According to HSE06, Sr<sub>3</sub>MnFeO<sub>7</sub> (Cmmm) has a computed band gap E<sub>g</sub> of 0.00 eV. At the PBEsol level, GaAl<sub>4</sub>N<sub>5</sub> (I4/m) shows a computed band gap E<sub>g</sub> of 3.29 eV. According to HSEsol, LiFeBr2I2 (C2) (-0.75% biaxial strain in the (001) plane) has a computed band gap E<sub>g</sub> of 2.60 eV. According to PBEsol, Pd<sub>2</sub>NiSi<sub>4</sub> (C2/m) (uniaxially strained by +1.6% along [100], zero transverse strain) (remark: doubtful: it relaxed to a cell whose proportions differ from the given one's by over 8%) has a computed band gap E<sub>g</sub> of 0.00 eV. At the r²SCAN level, Ga<sub>3</sub>PAs<sub>2</sub> (Immm) shows a computed band gap E<sub>g</sub> of 0.00 eV. At the N12-SX level, Na<sub>3</sub>NiO<sub>2</sub> (P4<sub>2</sub>/mnm) shows a computed band gap E<sub>g</sub> of 3.34 eV. According to LDA (VWN), Ag<sub>3</sub>Sn (P6<sub>3</sub>/mmc) has a computed band gap E<sub>g</sub> of 0.00 eV. Measurements on Ag3Sn (Pmmn) find a band gap of 0 eV (a metal, no gap). According to HSE06, Pt2GaSn (Fdd2) has a computed band gap E<sub>g</sub> of 0.00 eV.